Calculated properties

We ran HSE06 on r2SCAN geometries on an O atom (neighbours Zn at 1.97 Å (which has 4 O), In at 2.06 Å (4 O), In at 2.10 Å (5 O); 2.63 Å from the defect) at an O vacancy (charge +1; the missing O was bonded to 3 In; nearest metals In at 2.1 Å, In at 2.3 Å, In at 2.5 Å, Ga at 3.2 Å and Zn at 3.6 Å) in a-InGaZnO4 at a low density of 4.75 g/cm³ (remark: not checked against measurements; a learned potential made the glass; it may ionize in a larger cell; this form is never the stable one in HSE06) and found that its oxygen-17 isotropic hyperfine coupling (HFC) is -126 MHz, its principal ¹⁷O hyperfine coupling constant of smallest magnitude is -116 MHz, its intermediate-magnitude principal value of the ¹⁷O hyperfine tensor is -118 MHz and its largest-magnitude principal value of the ¹⁷O hyperfine tensor is -142 MHz.
We ran r2SCAN meta-GGA on an O atom (neighbours Ga at 1.79 Å (which has 4 O), Ga at 1.86 Å (3 O), Ga at 1.89 Å (4 O); 2.98 Å from the defect) at an O vacancy (charge +1; the missing O was bonded to 3 Ga; nearest metals Ga at 1.8 Å, Ga at 2.1 Å, Ga at 3.0 Å, Ga at 3.2 Å and Ga at 3.3 Å) in glassy Ga2O3 (remark: not checked against measurements; a learned potential made the glass; this form is never the stable one in HSE06) and found that its oxygen-17 isotropic hyperfine coupling (HFC) is -43.2 MHz, its principal ¹⁷O hyperfine coupling constant of smallest magnitude is -35.0 MHz, its intermediate-magnitude principal value of the ¹⁷O hyperfine tensor is -35.5 MHz and its largest-magnitude principal value of the ¹⁷O hyperfine tensor is -59.0 MHz.
We ran HSE06 on r2SCAN geometries on an O atom (neighbours Ga at 1.85 Å (which has 4 O), Ga at 1.86 Å (3 O), In at 2.19 Å (5 O); 2.88 Å from the defect) at an O vacancy (charge +1; the missing O was bonded to 3 Ga; nearest metals Ga at 1.8 Å, Ga at 2.0 Å, Ga at 2.5 Å, In at 3.4 Å and Ga at 3.9 Å) in amorphous In-Ga oxide (In:Ga = 1:1) (remark: not checked against measurements; a learned potential made the glass; it may ionize in a larger cell; this form is never the stable one in HSE06) and found that its oxygen-17 isotropic hyperfine coupling (HFC) is -96.0 MHz, its principal ¹⁷O hyperfine coupling constant of smallest magnitude is -88.0 MHz, its intermediate-magnitude principal value of the ¹⁷O hyperfine tensor is -88.0 MHz and its largest-magnitude principal value of the ¹⁷O hyperfine tensor is -112 MHz.
We ran LAK on r2SCAN geometries on an O atom (neighbours Zn at 1.94 Å (which has 4 O), Zn at 2.00 Å (4 O), Zn at 2.01 Å (4 O), Zn at 2.04 Å (4 O); 2.44 Å from the defect) at interstitial H (charge 0; as H on metal; nearest metals Zn at 1.7 Å, Zn at 1.8 Å, Zn at 2.9 Å, Zn at 3.2 Å and Zn at 3.2 Å) in amorphous In-Zn mixed oxide with a molar In-to-Zn ratio of 1:5 (remark: a learned potential made the glass; this form is never the stable one in HSE06) and found that its oxygen-17 isotropic hyperfine coupling (HFC) is -57.0 MHz, its principal ¹⁷O hyperfine coupling constant of smallest magnitude is -31.0 MHz, its intermediate-magnitude principal value of the ¹⁷O hyperfine tensor is -31.0 MHz and its largest-magnitude principal value of the ¹⁷O hyperfine tensor is -107 MHz.
We ran HSE06 on r2SCAN geometries on an O atom (neighbours Zn at 1.99 Å (which has 4 O), In at 2.03 Å (4 O), In at 2.33 Å (4 O), In at 2.38 Å (6 O); 3.02 Å from the defect) at an O vacancy (charge +1; the missing O was bonded to 3 In; nearest metals In at 2.1 Å, In at 2.3 Å, In at 3.0 Å, Zn at 3.4 Å and Zn at 3.4 Å) in amorphous In-Ga-Zn-O (In:Ga:Zn = 3:1:2) (remark: not checked against measurements; a learned potential made the glass; it may ionize in a larger cell; this form is never the stable one in HSE06) and found that its oxygen-17 isotropic hyperfine coupling (HFC) is -96.0 MHz, its principal ¹⁷O hyperfine coupling constant of smallest magnitude is -77.0 MHz, its intermediate-magnitude principal value of the ¹⁷O hyperfine tensor is -78.0 MHz and its largest-magnitude principal value of the ¹⁷O hyperfine tensor is -133 MHz.
When an O atom (neighbours Ga at 1.88 Å (which has 3 O), Zn at 2.00 Å (4 O), Zn at 2.07 Å (5 O), Zn at 2.16 Å (4 O); 3.02 Å from the defect) at an O vacancy (charge +1; the missing O was bonded to 2 Ga and 1 Zn; nearest metals Ga at 1.7 Å, Ga at 1.8 Å, Zn at 2.6 Å, Zn at 3.2 Å and Ga at 3.3 Å) in amorphous In-Ga-Zn-O (In:Ga:Zn = 1:3:6) is calculated with LAK on r2SCAN geometries (remark: not checked against measurements; a learned potential made the glass; this form is never the stable one in HSE06), the oxygen-17 isotropic hyperfine coupling (HFC) is -25.6 MHz, the principal ¹⁷O hyperfine coupling constant of smallest magnitude is -13.9 MHz, the intermediate-magnitude principal value of the ¹⁷O hyperfine tensor is -14.4 MHz and the largest-magnitude principal value of the ¹⁷O hyperfine tensor is -48.5 MHz.
We ran LAK on r2SCAN geometries on an O atom (neighbours Ga at 1.83 Å (which has 3 O), Ga at 1.89 Å (5 O), Ga at 1.99 Å (5 O); 2.93 Å from the defect) at an O vacancy (charge +1; the missing O was bonded to 3 Ga; nearest metals Ga at 1.8 Å, Ga at 1.8 Å, Ga at 2.1 Å, Ga at 3.6 Å and Ga at 3.7 Å) in amorphous In-Ga mixed oxide with a molar In-to-Ga ratio of 1:5 (remark: not checked against measurements; a learned potential made the glass; this form is never the stable one in HSE06) and found that its oxygen-17 isotropic hyperfine coupling (HFC) is -54.9 MHz, its principal ¹⁷O hyperfine coupling constant of smallest magnitude is -43.3 MHz, its intermediate-magnitude principal value of the ¹⁷O hyperfine tensor is -43.5 MHz and its largest-magnitude principal value of the ¹⁷O hyperfine tensor is -77.8 MHz.
When an O atom (neighbours Ga at 1.85 Å (which has 3 O), Ga at 1.97 Å (5 O), Zn at 2.06 Å (4 O), Ga at 2.17 Å (5 O); 3.34 Å from the defect) at an O vacancy (charge +1; the missing O was bonded to 2 Ga and 2 Zn; nearest metals Ga at 1.8 Å, Zn at 2.1 Å, Ga at 2.4 Å, Zn at 2.5 Å and Ga at 3.4 Å) in amorphous Ga-Zn mixed oxide with a molar Ga-to-Zn ratio of 2:1 is calculated with r2SCAN meta-GGA (remark: not checked against measurements; a learned potential made the glass; this form is never the stable one in HSE06), the oxygen-17 isotropic hyperfine coupling (HFC) is -50.2 MHz, the principal ¹⁷O hyperfine coupling constant of smallest magnitude is -39.7 MHz, the intermediate-magnitude principal value of the ¹⁷O hyperfine tensor is -40.1 MHz and the largest-magnitude principal value of the ¹⁷O hyperfine tensor is -70.8 MHz.
When an O atom (neighbours Zn at 1.90 Å (which has 3 O), Zn at 1.95 Å (4 O), In at 2.14 Å (6 O); 2.79 Å from the defect) at an O vacancy (charge +1; the missing O was bonded to 1 In and 3 Zn; nearest metals Zn at 1.7 Å, Zn at 1.7 Å, Zn at 1.9 Å, In at 2.4 Å and Ga at 3.6 Å) in amorphous In-Ga-Zn-O (In:Ga:Zn = 1:1:4) is calculated with LAK on r2SCAN geometries (remark: not checked against measurements; a learned potential made the glass; this form is never the stable one in HSE06), the oxygen-17 isotropic hyperfine coupling (HFC) is -68.3 MHz, the principal ¹⁷O hyperfine coupling constant of smallest magnitude is -54.4 MHz, the intermediate-magnitude principal value of the ¹⁷O hyperfine tensor is -54.8 MHz and the largest-magnitude principal value of the ¹⁷O hyperfine tensor is -95.7 MHz.
When an O atom (neighbours Ga at 1.91 Å (which has 3 O), Zn at 2.00 Å (5 O), In at 2.17 Å (5 O), In at 2.33 Å (5 O); 3.26 Å from the defect) at an O vacancy (charge +1; the missing O was bonded to 2 In and 1 Ga; nearest metals Ga at 2.0 Å, In at 2.3 Å, In at 2.7 Å, Zn at 3.6 Å and Ga at 3.8 Å) in amorphous In-Ga-Zn-O (In:Ga:Zn = 10:1:1) is calculated with HSE06 on r2SCAN geometries (remark: not checked against measurements; a learned potential made the glass; this form is never the stable one in HSE06), the oxygen-17 isotropic hyperfine coupling (HFC) is -48.7 MHz, the principal ¹⁷O hyperfine coupling constant of smallest magnitude is -42.7 MHz, the intermediate-magnitude principal value of the ¹⁷O hyperfine tensor is -43.0 MHz and the largest-magnitude principal value of the ¹⁷O hyperfine tensor is -60.2 MHz.
When an O atom (neighbours Ga at 1.89 Å (which has 4 O), In at 2.16 Å (5 O), In at 2.31 Å (6 O), In at 2.35 Å (6 O); 2.71 Å from the defect) at an O vacancy (charge +1; the missing O was bonded to 1 In and 2 Ga; nearest metals Ga at 2.0 Å, In at 2.1 Å, Ga at 2.6 Å, Ga at 2.9 Å and In at 3.6 Å) in amorphous In-Ga mixed oxide with a molar In-to-Ga ratio of 2:1 is calculated with r2SCAN meta-GGA (remark: not checked against measurements; a learned potential made the glass; the structure isn't a minimum in HSE06; it may ionize in a larger cell; this form is never the stable one in HSE06), the oxygen-17 isotropic hyperfine coupling (HFC) is -48.5 MHz, the principal ¹⁷O hyperfine coupling constant of smallest magnitude is -43.5 MHz, the intermediate-magnitude principal value of the ¹⁷O hyperfine tensor is -43.5 MHz and the largest-magnitude principal value of the ¹⁷O hyperfine tensor is -58.6 MHz.
We ran LAK on r2SCAN geometries on an O atom (neighbours Ga at 1.85 Å (which has 4 O), Zn at 1.93 Å (3 O), Ga at 2.01 Å (4 O); 2.54 Å from the defect) at an O vacancy holding one H (charge 0; as H on metal; the missing O was bonded to 2 Ga and 1 Zn; nearest metals Ga at 1.8 Å, Ga at 2.0 Å, Zn at 2.1 Å, Ga at 2.9 Å and Ga at 3.6 Å) in amorphous In-Ga-Zn-O (In:Ga:Zn = 1:4:1) (remark: not checked against measurements; a learned potential made the glass; it may ionize in a larger cell; this form is never the stable one in HSE06) and found that its oxygen-17 isotropic hyperfine coupling (HFC) is -109 MHz, its principal ¹⁷O hyperfine coupling constant of smallest magnitude is -103 MHz, its intermediate-magnitude principal value of the ¹⁷O hyperfine tensor is -103 MHz and its largest-magnitude principal value of the ¹⁷O hyperfine tensor is -121 MHz.
When an O atom (neighbours Ga at 1.81 Å (which has 5 O), Ga at 1.83 Å (3 O), Zn at 2.04 Å (5 O); 2.73 Å from the defect) at an O vacancy (charge +1; the missing O was bonded to 1 In and 2 Ga; nearest metals Ga at 1.6 Å, Ga at 2.0 Å, In at 2.5 Å, Zn at 3.4 Å and Zn at 3.5 Å) in amorphous In-Ga-Zn-O (In:Ga:Zn = 2:1:2) is calculated with LAK on r2SCAN geometries (remark: not checked against measurements; a learned potential made the glass; the structure isn't a minimum in HSE06; it may ionize in a larger cell; this form is never the stable one in HSE06), the oxygen-17 isotropic hyperfine coupling (HFC) is -51.7 MHz, the principal ¹⁷O hyperfine coupling constant of smallest magnitude is -41.1 MHz, the intermediate-magnitude principal value of the ¹⁷O hyperfine tensor is -41.4 MHz and the largest-magnitude principal value of the ¹⁷O hyperfine tensor is -72.6 MHz.
When an O atom (neighbours In at 2.11 Å (which has 4 O), In at 2.17 Å (5 O), In at 2.21 Å (6 O), In at 2.53 Å (4 O); 3.21 Å from the defect) at an O vacancy (charge +1; the missing O was bonded to 3 In and 1 Zn; nearest metals In at 2.1 Å, In at 2.5 Å, Zn at 2.6 Å, In at 2.9 Å and Zn at 3.4 Å) in amorphous In-Zn mixed oxide with a molar In-to-Zn ratio of 1:1 is calculated with LAK on r2SCAN geometries (remark: not checked against measurements; a learned potential made the glass; it may ionize in a larger cell; this form is never the stable one in HSE06), the oxygen-17 isotropic hyperfine coupling (HFC) is -103 MHz, the principal ¹⁷O hyperfine coupling constant of smallest magnitude is -92.0 MHz, the intermediate-magnitude principal value of the ¹⁷O hyperfine tensor is -92.0 MHz and the largest-magnitude principal value of the ¹⁷O hyperfine tensor is -125 MHz.
We ran LAK on r2SCAN geometries on an O atom (neighbours Ga at 1.86 Å (which has 3 O), Ga at 1.91 Å (4 O), In at 2.11 Å (5 O); 2.32 Å from the defect) at an O vacancy (charge +1; the missing O was bonded to 1 In, 1 Ga and 1 Zn; nearest metals Ga at 1.7 Å, Zn at 2.0 Å, In at 2.5 Å, Ga at 3.1 Å and In at 3.5 Å) in amorphous In-Ga-Zn oxide (In:Ga:Zn = 1:3:2) (remark: not checked against measurements; a learned potential made the glass; this form is never the stable one in HSE06) and found that its oxygen-17 isotropic hyperfine coupling (HFC) is -68.6 MHz, its principal ¹⁷O hyperfine coupling constant of smallest magnitude is -59.2 MHz, its intermediate-magnitude principal value of the ¹⁷O hyperfine tensor is -59.7 MHz and its largest-magnitude principal value of the ¹⁷O hyperfine tensor is -86.9 MHz.
When an O atom (neighbours In at 2.11 Å (which has 5 O), In at 2.19 Å (6 O), In at 2.31 Å (6 O), In at 2.37 Å (4 O); 3.1 Å from the defect) at an O vacancy (charge +1; the missing O was bonded to 4 In; nearest metals In at 2.0 Å, In at 2.3 Å, In at 2.4 Å, In at 2.8 Å and In at 4.0 Å) in amorphous In2O3 is calculated with LAK on r2SCAN geometries (remark: not checked against measurements; a learned potential made the glass; it may ionize in a larger cell; this form is never the stable one in HSE06), the oxygen-17 isotropic hyperfine coupling (HFC) is -73.0 MHz, the principal ¹⁷O hyperfine coupling constant of smallest magnitude is -59.0 MHz, the intermediate-magnitude principal value of the ¹⁷O hyperfine tensor is -59.0 MHz and the largest-magnitude principal value of the ¹⁷O hyperfine tensor is -102 MHz.